Simulation summary

bixbyite In2O3, Rh on the In site, S6-symmetric In site, neutral; GGA-PBEsol; on-site force constant of Rh along the softest direction 25.2 eV/Å²; intermediate principal on-site spring constant k_mid of rhodium 31.2 eV/Å²; maximum principal value of the onsite force-constant tensor Φii of the rhodium atom 31.2 eV/Å²
β-SiC, Rh on the Si site, charge +1; GGA-PBEsol (remark: from a small supercell, whose images affect the defect strongly); isotropic on-site force constant of Rh 19.4 eV/Å²